DFT results

crystal & symmetry & system & method & remark & net spin magnetic moment per cell [μ_B] & largest single-site spin moment (m$_{max}$) [μ_B] \\
\hline
Mg2Cd3HgTe6 & P3m1 & In substituting for Hg, 1 in 4 & BEEF-vdW & doubtful: the moment doesn't fit the electron count, so bands are partly filled on this k-mesh & 0.556 & 0.098 \\
Cd2Zn2SSe3 & P3m1 & As substituting for Se (next to 4 Zn), 1 in 12 & r2SCAN & doubtful: the moment doesn't fit the electron count, so bands are partly filled on this k-mesh & 0.773 & 0.213 \\